Formula  Space group  System  Functional  Highest power factor over relaxation time (300 K) [×10¹⁰ W/(m K² s)]  Highest power factor over relaxation time (600 K) [×10¹⁰ W/(m K² s)]  Highest power factor over relaxation time (900 K) [×10¹⁰ W/(m K² s)]
orthorhombic Mg3CrN4  Pmn21, orthorhombic  hole carriers  HSE06+SOC  17  32  39